Simulation summary

α-cristobalite SiO2(101) slab with 4.9 single Si–OH groups per square nanometer of surface, reaction Zr-O-H* + TiCl4 → Zr-O-TiCl3* + HCl (next cycle's ligand exchange; following O-H* + ZrCl4 → O-ZrCl3* + HCl and then O-ZrCl3* + H2O → O-ZrCl2(OH)* + HCl and then O-ZrCl2(OH)* + H2O → O-ZrCl(OH)2* + HCl and then O-ZrCl(OH)2* + H2O → O-Zr(OH)3* + HCl; the grafted Zr is bonded to one O and one OH of the surface), calculated in a cell of 1.63 square nanometers
functional: HSE06-D3(BJ)//r²SCAN+rVV10
remark: r2SCAN+rVV10 missed its lab check on barriers; other bonds change too
E_act (adsorbed reactants → TS): 1.23 eV
energy of the transition state with respect to the infinitely separated reactants: -0.33 eV
activation barrier for the reverse reaction, starting from the adsorbed products: 0.25 eV
maximum rise in energy from any state to a later one on the full reaction and desorption profile: 1.24 eV

Ge(111), with one H on each top Ge atom, etch step (*Ge)SiH3 + HF(g) → *GeH + SiH3F(g) (HF breaking the last Si-Ge back bond), 1.25 nm² cell
functional: HSE06-D3(BJ)//r²SCAN+rVV10
remark: r2SCAN+rVV10 missed its lab check on barriers
E_act (adsorbed reactants → TS): 1.59 eV
ETS (relative to separated reactants): 1.45 eV
Ea,rev (from adsorbed products): 2.21 eV

β-Si3N4(0001) with surface group densities of 6.0 nm⁻² for NH2 and 6.0 nm⁻² for NH, etch step (*N)2(*NH)HfF + HF(g) → (*N)2HfF2···*NH2 (HF adding across the Hf-N back bond (to *NH); Hf in place of the reacting Si atom; the site also has a dative bond to *NH), computational cell spanning 1.50 nm² in the surface plane
functional: HSE06-D3(BJ)//r²SCAN+rVV10 with a ωB97M-V cluster correction
remark: r2SCAN+rVV10 missed its lab check on barriers
Ea from the start of the path: 0.64 eV
ETS (relative to separated reactants): -0.06 eV
reverse activation barrier: 1.59 eV
effective activation energy Ea,eff (greatest rise from any state to any later state): 0.64 eV

H-covered Si(001)-2×1 with rebonded SB steps, reaction SiH3(g) + H* → SiH4(g) (abstraction by a radical) at a surface Si atom that is rebonded to a step, 4.73 nm² cell
functional: rev-vdW-DF2//r²SCAN+rVV10
remark: r2SCAN+rVV10 missed its lab check on barriers; a barrierless path may exist; the surface has already gained unpaired spins
barrier height referenced to the adsorbed state: 0.51 eV